[DFT-LDA] C15 ZrV2 (Fd-3m), neutral H interstitial, 24-atom cell, V-rich (remark: doubtful: it includes the strain energy of another functional's geometry): formation energy = -1.1 eV
[MACE-MPA-0 (machine-learned potential)] PbSnSe₂Te, Se(Te)⁰ center in a sheet, 35-atom simulation cell, with respect to the elemental phases: formation energy = -0.3 eV
[DFT (PBE)] Cu₂BiSb (#187), Cd(Bi) center, -2% equibiaxial strain parallel to (0001), Cd doping level 25%: density of states within about 0.4 eV of the Fermi level = 0.357 states/eV per atom
[r2SCAN meta-GGA] InGaNSb(112̄0) surface (#160), slab thickness = 5.8 Å (remark: doubtful: the gap is so narrow that the bands may be crossed or inverted): calculated smallest direct gap = 0.431 eV
[DFT (PBEsol)] ordered Mg₀.₅Zn₀.₅O (#156), v(Mg)⁰ center, calculated in a cell of 36 atoms: mean outward shift of the defect site's first shell of neighbours = 0.216 Å, largest shift of a host atom = 0.244 Å
[HSE06 hybrid DFT] Cs2SnBrCl2I3 (Cm) (remark: doubtful: it includes the strain energy of another functional's geometry): energy of mixing from Cs2SnCl3I3 and Cs2SnBr3I3 in the Fmm2 structure = 0.251 meV/atom
[DFT (PBEsol)] ordered Cd₀.₂Hg₀.₂Zn₀.₆S (#160): lattice constant a = 3.910 Å, lattice constant c = 48.66 Å, density = 5.175 g/cm³, mean distance to the nearest neighbour = 2.361 Å, shortest distance between two atoms = 2.305 Å
[PBE+D3(BJ)] ordered BiSbS₁.₅Te₁.₅ (#8), nanosheet, layer number N = 1: ionization energy = 5.4 eV